DFT results

We ran HSE on a Ge dangling bond (backed by three Ge) with added NH2 near the interface of GeO2 on Ge(001) (0.8 Å into the Ge from interface 1) (remark: one site in one model; the site was built around H, so may be tight; a lower structure may be missing; not checked against measurements) and found that its energy released on binding a free NH₂ radical (positive if bound), charge 0 throughout is 2.65 eV, its E_b(NH₂) relative to the isolated NH₂ radical, E_b > 0 if bound, E_F = E_V of Ge is 2.65 eV, its energy released on binding a free NH₂ radical, Fermi level at the middle of the Ge band gap is 2.38 eV and its ΔE_b (positive if bound) vs. free •NH₂, E_F = E_c of Ge is 2.04 eV. When an As dangling bond (backed by two Ga) with added NH2 near the interface of Al2O3 on As-terminated GaAs(001) (0.7 Å deep in GaAs, interface 1, top As-terminated GaAs(001)/Al₂O₃ interface) is calculated with HISS (remark: one site in one model; the site was built around H, so may be tight; a lower structure may be missing; the passivant also bonds to other atoms; a nearby site is lower; a lower state of another sort isn't counted; not checked against measurements), the energy released on binding a free NH₂ radical (positive if bound), charge 0 throughout is 2.72 eV, the E_bind (> 0 for bound) with respect to free NH₂•, E_F at VBM(GaAs) is 1.51 eV, the binding energy (positive if bound) relative to a free NH₂ radical, Fermi level at mid-gap of GaAs is 2.32 eV and the binding energy relative to the gas-phase NH₂ radical (positive when bound), Fermi energy at the CBM of GaAs is 1.95 eV.